{"compound": "Zr6Sn2Si", "space_group": "P-62m", "method": "r²SCAN", "(ρλ)_max (worst transport axis) [×10⁻¹⁶ Ω m²]": 80.9}
{"compound": "Au2ZrTe3", "space_group": "C2/m, no. 12", "method": "r²SCAN+rVV10", "electric field gradient Vzz at Zr [×10²¹ V/m²]": -3.22, "asymmetry parameter η of the Zr EFG tensor": 0.48, "unsigned quadrupole coupling constant (QCC) of Zr [MHz]": 13.7, "highest Zr NQR frequency [MHz]": 3.95}
{"compound": "Cs2Ac2US6", "space_group": "C2/m", "method": "r²SCAN+rVV10", "effective electron mass in the a direction [m_0]": 6.0, "electron effective mass along [010] [m_0]": 13}
{"compound": "Ba3Be2O5", "space_group": "P21/c", "method": "r²SCAN", "formation energy [eV per atom]": -2.88}
{"compound": "Ti2V2Al3", "space_group": "Cmmm, no. 65", "method": "r²SCAN", "orbital-resolved DOS at EF for Ti 3d (eV⁻¹ per Ti atom)": 1.25, "orbital-resolved DOS at EF for V 3d (eV⁻¹ per V atom)": 1.06, "orbital-resolved DOS at EF for Al 3p (eV⁻¹ per Al atom)": 0.19}
{"compound": "SrZn4Si2", "space_group": "Cmmm, no. 65", "method": "r²SCAN", "reflectance at a wavelength of 450 nm [%]": 62, "reflectance at a wavelength of 550 nm [%]": 61, "reflectance at a wavelength of 633 nm [%]": 57, "reflectance at a wavelength of 650 nm [%]": 56}
{"compound": "K6InP3", "space_group": "P1", "method": "r²SCAN+rVV10", "K 3p electron count per atom (filled states)": 6.0, "DOS-weighted average of E − E_VBM over occupied K 3p states [eV]": -14.41, "In 5s electron count per atom (filled states)": 1.1, "DOS-weighted average of E − E_VBM over occupied In 5s states [eV]": -5.38, "In 5p electron count per atom (filled states)": 1.9, "P 3p electron count per atom (filled states)": 4.5}
{"compound": "CaCrCoP2", "space_group": "I-4m2, no. 119", "method": "r²SCAN", "orbital-resolved DOS at EF for Ca 3d (eV⁻¹ per Ca atom)": 0.19, "orbital-resolved DOS at EF for Cr 3d (eV⁻¹ per Cr atom)": 0.52, "orbital-resolved DOS at EF for Co 3d (eV⁻¹ per Co atom)": 0.79, "orbital-resolved DOS at EF for P 3p (eV⁻¹ per P atom)": 0.23}
{"compound": "Ti3NbSn2", "space_group": "Cmmm, no. 65", "method": "r²SCAN", "interband imaginary permittivity ε″ at 0.5 eV": 50, "interband imaginary permittivity ε″ at 0.75 eV": 40, "interband imaginary permittivity ε″ at 1 eV": 36, "interband imaginary permittivity ε″ at 1.25 eV": 30, "interband imaginary permittivity ε″ at 1.5 eV": 29, "interband imaginary permittivity ε″ at 2 eV": 22}
{"compound": "Ba2Fe2P2N", "space_group": "C2/m, no. 12", "method": "r²SCAN", "bandgap pressure coefficient αP [meV/GPa]": -47.2, "calculated derivative of the band gap with respect to ln V [eV]": 2.76, "calculated derivative of the smallest direct gap with respect to ln V [eV]": 1.90, "d(log moment)/d(log volume)": 0.54, "bulk modulus [GPa]": 58.4}
{"compound": "BaSrCa2Te4", "space_group": "P2/m", "method": "r²SCAN+rVV10", "DOS effective mass md* of the conduction band [m_0]": 0.67, "conduction band effective density of states Nc at room temperature [cm^-3]": 1.4e+19, "spacing of the two lowest CBs [eV]": 0.04, "hole effective mass [m_0]": 0.62, "density of states effective mass of holes [m_0]": 0.70, "valence-band effective DOS at room temperature [cm^-3]": 1.5e+19}
{"compound": "Tl2SnI4", "space_group": "Cmmm, no. 65", "method": "r²SCAN+rVV10 shifted to the HSE06 gap", "long-wavelength refractive index": 2.36, "ε_inf": 5.56, "589 nm refractive index": 2.56, "Δn (long-wavelength limit)": 0.018, "589 nm birefringence": 0.034, "lowest photon energy with direct absorption coefficient α_dir ≥ 1 μm⁻¹ [eV]": 3.04}
{"compound": "Fr2PuI6", "space_group": "Fm-3m, no. 225", "method": "r²SCAN+U", "net magnetization [Bohr magnetons per atom]": 0.00}
{"compound": "PbSnTe2", "space_group": "R3m, no. 160", "method": "r²SCAN+rVV10 shifted to the HSE06 gap", "long-wavelength refractive index": 4.48, "ε_inf": 20.1, "589 nm refractive index": 5.34, "Δn (long-wavelength limit)": 0.421, "589 nm birefringence": 0.138, "lowest photon energy with direct absorption coefficient α_dir ≥ 1 μm⁻¹ [eV]": 1.25, "measured": "Pb0.50Sn0.50Te (alloy, NaCl type, Fm-3m): electronic permittivity = 39.3 (4.5e+20 carriers per cm³, 300 K, p-type, Drude fit, infrared reflectivity)"}
{"compound": "MgH4S2I2", "space_group": "Cmm2, no. 35", "method": "r²SCAN+rVV10", "effective electron mass in the a direction [m_0]": 0.77, "electron effective mass along [010] [m_0]": 1.0, "electron effective mass along c [m_0]": 1.4}
{"compound": "BiIr2O6", "space_group": "P-31m, no. 162", "method": "r²SCAN", "highest spin moment in any atom-centred sphere [Bohr magnetons]": 0.55}